Computed values

* surface reaction H<sub>2</sub>O_ads → OH_ads + H_ads on Mo(321) with 9.0 × 10¹⁴ cm⁻² of preadsorbed CO, supercell area of 1.11 nm²: harmonic transition-state theory on rev-vdW-DF2 (remark: this method missed its lab check on clean surfaces' barriers; the layer has a lower arrangement that the search missed; the layer rearranges into a higher form than its reference, and a lower one may exist; the search may have missed a lower arrangement of the layer; any barrier to entering the layer is left out) log10 γ (reaction probability per gas-phase collision with the surface, no blocking by the layer, 300 °C) -1.1